When Hg4Se3S (space group P-4m2) is calculated with r²SCAN+rVV10, the hyperbolic window width ΔE is 0.00 eV, the chroma is 4, the CIELAB L* is 64, the a* is -4, the CIE b* is 1 and the solar absorptivity of a planar surface is 70 %.

When the (111) surface of WRh6Sn (space group P4/mmm) is calculated with DFT (r2SCAN), the specific surface energy is 2.35 J m⁻².

When the (001) surface of YMgSn (space group I4/mmm) is calculated with DFT (r2SCAN), the work function Φ is 3.16 eV.

When PtGeTe (space group P213) is calculated with G₀W₀@r²SCAN (with r²SCAN's spin-orbit coupling added), the calculated direct bandgap Eg,dir (G0W0 with SOC) is 0.91 eV and the calculated offset of the smallest direct gap above the band gap in G0W0 with SOC is 0.26 eV.

When SbAs3Te6 (space group P21/m) is calculated with G₀W₀@r²SCAN, the calculated target G0W0 bandgap for the scissors-shifted spectrum is 0.65 eV and the calculated QP gap at the G0W0 level is 0.65 eV.

We ran DD-RSH-CAM with spin-orbit coupling on SrCu2O2 (space group I41/amd) and found that its calculated band gap is 4.10 eV. When it is measured, the optical gap is 3.3 eV (tetragonal, direct, approximate).

We ran DFT (r2SCAN) on Mg2Al4Ge5O18 (space group Cccm) and found that its V/N is 14.8 A^3/atom.

When CaMn2Al10 (space group Fmmm) is calculated with DFT (r2SCAN), the ρ is 3.25 g/cm^3, the energy relative to competing phases is 42 meV atom⁻¹, the cohesive energy of the solid is 3.60 eV/atom and the DOS at EF is 0.39 per eV per atom.

We ran DFT (r2SCAN) on Ag2CdGeS4 (space group Pna21) and found that its magnetic moment per atom is 0.00 μB/atom.

When a (01-15)-oriented surface of Mg3Ir2In2 (space group R-3m) is calculated with DFT (r2SCAN), the work function Φ is 3.81 eV.

We ran DFT (r2SCAN) on Ca2ZnGa3 (space group P-6m2) and found that its hyperbolic window width ΔE is 0.00 eV, its chroma is 16, its CIELAB L* is 84.3, its a* is -6, its CIE b* is 14 and its lowest principal plasma energy is 4.17 eV.

When Hf3ZnN (space group Cmcm) is calculated with r²SCAN+rVV10, the E_f is -1.02 eV/atom.

We ran DD-RSH-CAM with spin-orbit coupling on rubidium tungstate (Rb2WO4) (space group C2/m) and found that its calculated minimum direct energy gap less the fundamental gap with the dielectric-dependent range-separated hybrid DD-RSH-CAM is 0.14 eV.

We ran DFT (r2SCAN) on CdInAsS (space group R3m) and found that its r2SCAN λep at a hole doping of 0.1 h⁺/atom is 0.35, its logarithmic average phonon frequency ω_log at 0.1 holes per atom in r2SCAN is 8.4 meV, its r2SCAN-based critical temperature for superconductivity in anisotropic theory under p-type doping of 0.1 holes per atom is 0.2 K and its r2SCAN superconducting transition temperature at a doping of 0.1 holes per atom is 0.1 K.

When a (211)-oriented surface of Tc8Co (space group I4/mmm) is calculated with DFT (r2SCAN), the work function Φ is 4.61 eV.

When the (201) surface of Pr2Ni (space group C2/m) (no spin) is calculated with DFT (r2SCAN), the specific surface energy is 0.86 J m⁻².

When CaIr2Ga2 (space group P4/nmm) is calculated with DFT (r2SCAN), the E_f is -0.66 eV/atom.

When LaFeRhSi2 (space group P4/nmm) is calculated with DFT (r2SCAN), the maximum local moment m_max is 2.44 μ_B, the volume magnetization μ0M is 0.00 T, the magnitude of the spin polarization at the Fermi level is 0.00 % and the energy change from FM to the most stable non-FM ordering is -64 meV per magnetic atom.

We ran hybrid DFT (HSE06) on Y3O4Br (space group Cmcm) and found that its phonon thermal conductivity in the direction of highest conductivity at 300 K from HSE06 Boltzmann transport calculations is 7.17 W/(m·K).

We ran hybrid DFT (HSE06) on Cu2ZnSnTe2Se2 (space group C2) and found that its calculated band gap is 0.57 eV.

We ran DFT (r2SCAN) on InAl3N4 (space group Cm) and found that its electron effective mass m* is 0.27 m0.

We ran DFT (r2SCAN) on a (011)-oriented surface of WRh (space group Pmma) and found that its specific surface energy is 2.81 J m⁻².

We ran DFT (r2SCAN) on Hf8ON2 (space group C2/m) and found that its V/N is 16.7 A^3/atom.

When ottemannite Sn2S3 (space group Pnma) is calculated with full matrix elements in PBEsol, on HSE06's bands, the μp (full-matrix-element calculation) is 23 cm² V⁻¹ s⁻¹.